First-principles data

formula & case & method & remark & energy of the molecule beside the bond before it reacts (relative to the free gas and the empty glass) [eV] \\
\hline
a-SiOCN (11 at.% H, Si$_{40}$O$_{40}$N$_{18}$C$_{10}$H$_{14}$ supercell) & reaction Si-N + CH3OH → Si-OCH3 + H-N of one molecule with one Si-N bond, a single 1.74 Å bond taken as typical, Si under attack has 2 Si–O and 2 Si–N bonds, leaving N bridges 3 Si with angles of 107° and 124° to the attacked bond & rev-vdW-DF2 on r2SCAN+rVV10 geometries & not checked against measurements; the glass is a bond-switching model & -0.71 \\